polar orthorhombic (Pca21) HfO2 with Ag on 6.25% of the cation sites and compensating vacancies on 4.69% of the O sites, stress-free, one quasi-random Hf30Ag2O61 cell, single domain, axis 1 the long one and 3 along the polarization as counted from fluorite
functional: r²SCAN
remark: not checked against measurements
piezoelectric constant d33,f of a clamped film (along c): -1.69 pm/V

cadmium-doped wurtzite ZnS (50% of cation sites), stress-free, one quasi-random Zn24Cd24S48 cell, single domain
functional: r²SCAN
remark: not checked against measurements
piezoelectric constant d33,f of a clamped film (along c): 2.87 pm/V

wurtzite ZnO with Cd on 25% of the cation sites, (0001) film at 0% biaxial strain, one quasi-random Zn36Cd12O48 cell, single domain
functional: GGA-PBEsol
remark: the same calculation in r2SCAN+rVV10 missed its lab check; the gap is narrow, which makes responses unsure
piezoelectric constant d33,f of a clamped film (along its normal): 7.46 pm/V

polar Pca2₁ phase of HfO$_{2}$ with 6.25 cat.% Ba and compensating vacancies on 3.12% of O sites, (111) film at +2% biaxial strain, one quasi-random Hf30Ba2O62 cell, single domain, axis 1 the long one and 3 along the polarization as counted from fluorite
functional: r2SCAN+rVV10
remark: not checked against measurements; functionals disagree widely
piezoelectric constant d33,f of a clamped film (along its normal): 2.96 pm/V

polar Pca2₁ phase of Hf$_{0.5}$Zr$_{0.5}$O$_{2}$ with 6.25 cat.% Mg and compensating vacancies on 3.12% of O sites, (111) film at -2% biaxial strain, one quasi-random Hf15Zr15Mg2O62 cell, single domain, axis 1 the long one and 3 along the polarization as counted from fluorite
functional: GGA-PBEsol
remark: not checked against measurements
piezoelectric constant d33,f of a clamped film (along its normal): -3.60 pm/V

Pca2₁ ZrO$_{2}$ with Ge on 6.25% and Ti on 6.25% of the cation sites, stress-free, one quasi-random Zr28Ge2Ti2O64 cell, single domain, axis 1 the long one and 3 along the polarization as counted from fluorite
functional: r2SCAN+rVV10
remark: not checked against measurements; the polar phase is strongly distorted
piezoelectric constant d33,f of a clamped film (along c): -6.39 pm/V

cadmium-doped wurtzite ZnO (8.33% of cation sites), (0001) film at -1% biaxial strain, one quasi-random Zn44Cd4O48 cell, single domain
functional: r²SCAN
remark: the same calculation in r2SCAN+rVV10 missed its lab check
piezoelectric constant d33,f of a clamped film (along its normal): 5.17 pm/V